DFT results

At the PET-OMAD-S (machine-learned potential) level, MgZn$_3$Se$_3$Te (Pmm2) shows a lowest optical phonon frequency at Γ (imaginary shown as negative) of 45.34 cm-1.
At the GGA-PBEsol level, HfZrCo$_2$Zn (Imm2) (+2.25% uniaxial strain along [010], other dimensions held) shows a lowest optical phonon frequency at Γ (imaginary shown as negative) of 129.5 cm-1.
According to HSE, VCrB2 (Amm2) has a lowest optical phonon frequency at Γ (imaginary shown as negative) of 276.8 cm-1.
At the r²SCAN level, B$_4$PAsSb$_2$ (Amm2) shows a lowest optical phonon frequency at Γ (imaginary shown as negative) of 101.5 cm-1, an average κ$_L$ at 300 K of 162.4 W m-1 K-1 and a mean κ$_{lat}$ of the monoisotopic crystal at T = 300 K of 195.2 W m-1 K-1.
At the MACE-MPA-0 (machine-learned potential) level, Ni2PtCo (P4/mmm) shows a lowest optical phonon frequency at Γ (imaginary shown as negative) of 133.0 cm-1.
According to HSE, Pt$_2$CuAl (I4/mmm) has a lowest optical phonon frequency at Γ (imaginary shown as negative) of 99.47 cm-1.
At the HISS level, Sn$_6$SiO$_8$ (F$\bar{4}$3m) (at 10 GPa) shows a lowest optical phonon frequency at Γ (imaginary shown as negative) of -112.4 cm-1.
At the rVV10 level, NaSnBr3 (Cmc21) (+1.5% biaxial strain in the (010) plane) shows a lowest optical phonon frequency at Γ (imaginary shown as negative) of 26.84 cm-1.
At the r²SCAN level, AgGaPH (P3m1) shows a lowest optical phonon frequency at Γ (imaginary shown as negative) of -55.98 cm-1, a mean high-frequency relative permittivity of 11.34 and a directionally averaged long-wavelength refractive index of 3.368.
According to GGA-PBEsol, Ba$_2$ZnTe$_2$F$_2$ (P$\bar{4}$m2) (+3.38% shear strain between [001] and [100]) has a lowest optical phonon frequency at Γ (imaginary shown as negative) of 59.78 cm-1, a mean high-frequency relative permittivity of 5.871 and a directionally averaged long-wavelength refractive index of 2.423.
According to GGA-PBEsol, Ta$_8$Al (I4/mmm) (+1% biaxial strain in the (001) plane, other dimensions held) has a lowest optical phonon frequency at Γ (imaginary shown as negative) of 58.83 cm-1.
In the lab, ZnTe (F-43m) shows an electronic permittivity of 7.28 (300 K). In the lab, ZnTe (cubic, point group -43m, F-43m) shows a refractive index of 3.06 (single crystal, at 589 nm). According to r²SCAN, ZnTe (R3m) has a lowest optical phonon frequency at Γ (imaginary shown as negative) of 30.59 cm-1, a mean high-frequency relative permittivity of 7.693 and a directionally averaged long-wavelength refractive index of 2.774.
At the HSE level, CsRbAg$_2$S$_2$ (P4mm) shows a lowest optical phonon frequency at Γ (imaginary shown as negative) of 50.48 cm-1.
At the PET-OMat-S (machine-learned potential) level, SrMgAu$_2$Si$_2$ (P$\bar{3}$m1) shows a lowest optical phonon frequency at Γ (imaginary shown as negative) of 46.37 cm-1.
According to PET-OMat-S (machine-learned potential), MnRhPtZn (F$\bar{4}$3m) has a lowest optical phonon frequency at Γ (imaginary shown as negative) of 143.6 cm-1.
At the SevenNet-l3i5 (machine-learned potential) level, Ga$_2$TaSbO$_8$ (Cmmm) shows a lowest optical phonon frequency at Γ (imaginary shown as negative) of 86.60 cm-1.
According to r²SCAN, W3MoRu2 (Cmmm) has a lowest optical phonon frequency at Γ (imaginary shown as negative) of -49.10 cm-1.
At the PET-MAD-S 1.6 (machine-learned potential) level, CdPb$_3$S$_3$Se (R3m) shows a lowest optical phonon frequency at Γ (imaginary shown as negative) of 36.54 cm-1.
At the PET-OMat-S (machine-learned potential) level, KMgAgTe$_2$ (I$\bar{4}$m2) shows a lowest optical phonon frequency at Γ (imaginary shown as negative) of 44.40 cm-1.
At the GFN1-xTB (tight binding) level, Pb4SSe2Te (R3m) (at 6 GPa) shows a lowest optical phonon frequency at Γ (imaginary shown as negative) of 45.94 cm-1.
According to GGA-PBEsol, Al (R$\bar{3}$m) has a lowest optical phonon frequency at Γ (imaginary shown as negative) of -53.73 cm-1.
According to PET-MAD-S 1.6 (machine-learned potential), Ge5SSeTe3 (Cm, No. 8) has a lowest optical phonon frequency at Γ (imaginary shown as negative) of 40.73 cm-1.
At the HSEsol+SOC level, ScRhGa (P$\bar{6}$m2) shows a lowest optical phonon frequency at Γ (imaginary shown as negative) of 96.70 cm-1.
At the GGA-PBEsol level, MgPbSn4Se6 (P2/m) shows a lowest optical phonon frequency at Γ (imaginary shown as negative) of 36.44 cm-1.
According to GGA-PBEsol, TiSi2C3 (P3m1) (at 10 GPa) has a lowest optical phonon frequency at Γ (imaginary shown as negative) of 25.66 cm-1.
At the PET-MAD-S 1.6 (machine-learned potential) level, full-Heusler Fe$_2$GaV (-2.25% biaxial strain in the (001) plane) shows a lowest optical phonon frequency at Γ (imaginary shown as negative) of 232.3 cm-1.
According to MACE-MPA-0 (machine-learned potential), MoPt2Al (P4/mmm) has a lowest optical phonon frequency at Γ (imaginary shown as negative) of 79.82 cm-1.
According to r²SCAN, Cu$_2$HgBrCl$_2$I (P1) has a lowest optical phonon frequency at Γ (imaginary shown as negative) of 27.31 cm-1.
According to PBE0-1/3, KLi$_4$NBr$_2$ (R$\bar{3}$m) has a lowest optical phonon frequency at Γ (imaginary shown as negative) of 68.01 cm-1.
At the MACE-MPA-0+D3(BJ) (machine-learned potential) level, BaCoAsO$_6$ (P312) (on the lattice of BaRhAsO6) shows a lowest optical phonon frequency at Γ (imaginary shown as negative) of 78.48 cm-1.
According to GGA-PBEsol, kesterite-type Cu$_2$NiGeS$_4$ has a lowest optical phonon frequency at Γ (imaginary shown as negative) of 89.39 cm-1.
According to r²SCAN, Co$_2$AlSi$_2$ (P$\bar{3}$m1) has a lowest optical phonon frequency at Γ (imaginary shown as negative) of 222.5 cm-1.